Simulation summary

When tetragonal SrCu<sub>2</sub>GaS<sub>4</sub> in I-42m is calculated with r2SCAN, the C<sub>11</sub> is 128 GPa, the C<sub>12</sub> is 73.5 GPa, the C<sub>13</sub> is 43.4 GPa, the C<sub>33</sub> is 69.3 GPa, the C<sub>44</sub> is 29.0 GPa and the C<sub>66</sub> is 33.8 GPa.
We ran r2SCAN on tetragonal GdNi<sub>4</sub>As<sub>2</sub> in P4<sub>2</sub>/mnm and found that its electron occupation of the 5d subshell per gadolinium atom is 2.5, its electron occupation of the 4f subshell per gadolinium atom is 7.1, its band center ε_4f − E<sub>F</sub> of occupied Gd states is -5.09 eV, its electron occupation of the 3d subshell per nickel atom is 8.9, its band center ε_3d − E<sub>F</sub> of occupied Ni states is -1.92 eV and its electron occupation of the 4s subshell per arsenic atom is 1.5.